Formula  Symmetry  Method  States at the Fermi level per eV per atom of its element (Ni 3d)  States at the Fermi level per eV per atom of its element (Si 3p)
Mg2Ni3Si5  Cmc21  r2SCAN  0.21  0.24